Computed values

crystal	system	theory	Rh-C bond length (bond that breaks during the reaction) [angstrom]	bond order (Mayer) of the Rh–C bond broken on going from reactants to products	Al-H bond length (bond that breaks during the reaction) [angstrom]	bond order (Mayer) of the Al–H bond broken on going from reactants to products	rhodium–hydrogen distance for the bond that the reaction forms [angstrom]	Rh–H Mayer BO (bond made in the reaction)
gas-phase Rh(CH2CHCH2)3 + AlH3 ligand-exchange product complex before dissociation into RhH(CH2CHCH2)2 and AlH2(CH2CHCH2)	singlet	ωB97X-D3(BJ)	3.88	0.00	1.80	0.47	1.68	0.45